DFT results

r2SCAN with HSE06 band edges + a polaron self-interaction correction gives chlorine substituting for nitrogen in Al7 N8 Sc1 (Cm) (alloy with ordered site occupancy, 2a crystallographic site with 4 adjacent aluminum atoms, 1.94 Å away on average) (remark: a charge may not be stable; the host's gap may be too narrow) a (+/2+) level relative to the valence band maximum of 4.60 eV and a (+/2+) level's depth below the conduction band minimum of 0.75 eV.
ωB97M-V//r2SCAN+rVV10 gives the reaction O-Zr(NEtMe)3* + NH3 → O-Zr(NH2)(NEtMe)2* + HNEtMe (co-reactant's ligand exchange; following O-H* + Zr(NEtMe)4 → O-Zr(NEtMe)3* + HNEtMe; the grafted Zr is bonded to one O and one OH of the surface) on low-cristobalite SiO2(101) with 4.9 single silanol groups per square nanometre (1.63 nm² supercell) (remark: r2SCAN+rVV10 missed its lab check on barriers; a lower path may exist) an activation energy with respect to the adsorbed reactant of 0.54 eV, a transition-state energy relative to the separated reactants of -0.16 eV, a reverse activation energy from an intermediate of 0.31 eV and an overall activation energy, largest rise from any state to a later one, with desorption included of 1.30 eV.
PBE0-D3(BJ)//ωB97X-D3(BJ) gives the ionizing electron–molecule collision e + Fe(PF3) → PF3 + Fe⁺ + 2e in the gas phase (remark: not checked against measurements; a ground state's spin is unsure) a thermochemical threshold E_th(0 K) of 7.94 eV.
r2SCAN+rVV10 gives MoO2Cl2 adsorbed on the clean NiSi(010) surface, indexed in the Pnma setting with b shortest (intact molecule, surface coverage 0.89 nm^-2) (remark: the thin slab distorts; the surface is metastable, as it has a lower form) a largest Δr(Mo–O) upon adsorption of 0.250 Å.